{"compound": "sulvanite-type Cu3NbS4", "method": "DFT-PBEsol", "calculated Eg^dir [eV]": 2.090}